Computed values

Compound; Space group; Functional; Result
Mo7C2; P-3m1; r²SCAN; theoretical band gap E_g 0.0 eV
cubic Ca4As6O19; I23; HSEsol; cell volume per atom 11 Å^3/atom